First-principles data

We ran WC on the CrTaO4(100) surface (No. 31) (7.6 Å thin film) and found that its ionization potential is 5.14 eV. When the Pb3CdS4(11-20) surface (No. 166) (4.1 Å thin film) is calculated with hybrid DFT (HSE06), the ionization potential is 5.53 eV. When a 2D sheet of BiSbSeTe2 (No. 12) (1-layer-thick film) is calculated with HSE06@PBE, the ionization potential is 5.29 eV. When a neutral Se-site vacancy (site 1 of 4) in a sheet of SnGeBi4Se4Te4 (28 atoms per supercell) is calculated with DFT (r2SCAN) (remark: doubtful), the ionization potential is 4.96 eV.